{"formula": "Si_Mo at the (211) twin boundary in C11b MoSi₂", "case": "one antisite atom per 0.85 nm²", "xc": "RPBE", "remark": "not checked against measurements; the antisite atom relaxes over 1 Å off that site", "segregation energy from a substitutional site in bulk MoSi2 (negative if bound) (most stable site) [eV]": -2.39}